DFT results

- rutile O2Sn, Zr_Sn defect, neutral defects, 1 × 10²⁰ cm⁻³, directionally averaged: r2SCAN + T-matrix and Boltzmann transport (remark: this method missed its lab check) kL (T = 200 K) 71.5 W/m·K, kL (T = 400 K) 31.3 W/m·K, kL (T = 600 K) 20.0 W/m·K
- α-GaN, Ga vacancy, direction-averaged, q = -3, n_def = 1e20 cm⁻³, carrier-phonon scattering not included: r2SCAN + T-matrix and Boltzmann transport (remark: this method missed its lab check on dopants that give free carriers; the defect's scattering is probably a little low; a lower structure may have been missed; this charge state may not be the stable one) kL (T = 200 K) 125 W/m·K, kL (T = 400 K) 71.5 W/m·K, kL (T = 600 K) 53.1 W/m·K
- zinc-blende Ge0.5Si0.5, Ca_Si defect, ordered cell, q = 0, Ca relaxed off-site, n_def = 1e20 cm⁻³: PBEsol (partly with r2SCAN force constants) + T-matrix and Boltzmann transport (remark: the same calculation in r2SCAN missed its lab check; rough, as its electronic state depends on the k-points; the real, disordered material conducts heat much less well; rough, as an atom is too loosely held to be harmonic; rough, as it relaxed to another structure than r2SCAN's; that move may be an artifact of one k-point; rough, as its distortion may be an artifact of one k-point; sensitive to a small gap between the defect's levels) kL (T = 200 K) 25.5 W/m·K, kL (T = 400 K) 16.9 W/m·K, kL (T = 600 K) 13.5 W/m·K
- wurtzite ZnO (P63mc), P on O's site, charge -1, no free-carrier scattering, 1e20 defects/cm³, averaged over directions: PBEsol (partly with r2SCAN force constants) + T-matrix and Boltzmann transport (remark: the same calculation in r2SCAN missed its lab check on dopants that give free carriers; the defect's scattering is probably a little low; the change in the bonds probably reaches beyond the atoms calculated) kL (T = 200 K) 47.7 W/m·K, kL (T = 400 K) 23.9 W/m·K, kL (T = 600 K) 15.5 W/m·K
- alpha-Al2O3 (R-3c), Sc_Al defect, neutral defects, 1 × 10²⁰ cm⁻³, directionally averaged: r2SCAN + T-matrix and Boltzmann transport (remark: this method missed its lab check) kL (T = 200 K) 61.8 W/m·K, kL (T = 400 K) 24.6 W/m·K, kL (T = 600 K) 16.1 W/m·K
- C (Fd-3m), H_i defect, 1E20 defects/cc, defect charge -1, free-carrier scattering off: PBEsol (partly with r2SCAN force constants) + T-matrix and Boltzmann transport (remark: the same calculation in r2SCAN missed its lab check on dopants that give free carriers; from a small supercell, whose images affect the defect strongly) kL (T = 200 K) 2200 W/m·K, kL (T = 400 K) 823 W/m·K, kL (T = 600 K) 607 W/m·K
- 3C-SiC (F-43m), Nb on Si's site, charge +1, no free-carrier scattering, 1e20 defects/cm³: HSE06 (partly with r2SCAN force constants) + T-matrix and Boltzmann transport (remark: the same calculation in r2SCAN missed its lab check on dopants that give free carriers; the defect's scattering is probably a little low; may not be converged in the phonon mesh; from a small supercell, whose images affect the defect strongly) kL (T = 200 K) 291 W/m·K, kL (T = 400 K) 173 W/m·K, kL (T = 600 K) 126 W/m·K
- rock-salt MgO, Ni_Mg defect, 1E20 defects/cc, defect charge +2, free-carrier scattering off: PBEsol (partly with r2SCAN force constants) + T-matrix and Boltzmann transport (remark: the same calculation in r2SCAN missed its lab check on dopants that give free carriers; the defect's scattering is probably a little low) kL (T = 200 K) 65.8 W/m·K, kL (T = 400 K) 33.0 W/m·K, kL (T = 600 K) 21.6 W/m·K
- zinc-blende AlAs, P_Al defect, neutral, defect concentration 1 × 10²⁰ cm⁻³: PBEsol (partly with r2SCAN force constants) + T-matrix and Boltzmann transport (remark: the same calculation in r2SCAN missed its lab check; from a small supercell, whose images affect the defect strongly; the force constants are rough) kL (T = 200 K) 30.7 W/m·K, kL (T = 400 K) 19.2 W/m·K, kL (T = 600 K) 13.9 W/m·K
- zinc-blende InP (F-43m), B_In defect, neutral, defect concentration 1 × 10²⁰ cm⁻³: PBEsol (partly with r2SCAN force constants) + T-matrix and Boltzmann transport (remark: the same calculation in r2SCAN missed its lab check) kL (T = 200 K) 30.8 W/m·K, kL (T = 400 K) 17.4 W/m·K, kL (T = 600 K) 11.9 W/m·K
- wurtzite AlN (P63mc), Cl_i defect, direction-averaged, q = +1, n_def = 1e20 cm⁻³, carrier-phonon scattering not included: r2SCAN + T-matrix and Boltzmann transport (remark: this method missed its lab check on dopants that give free carriers; the defect's scattering is probably a little low) kL (T = 200 K) 200 W/m·K, kL (T = 400 K) 108 W/m·K, kL (T = 600 K) 77.9 W/m·K
- zinc-blende BN, Ni_i defect, neutral, defect concentration 1 × 10²⁰ cm⁻³: HSE06 (partly with r2SCAN force constants) + T-matrix and Boltzmann transport (remark: the same calculation in r2SCAN missed its lab check) kL (T = 200 K) 263 W/m·K, kL (T = 400 K) 224 W/m·K, kL (T = 600 K) 210 W/m·K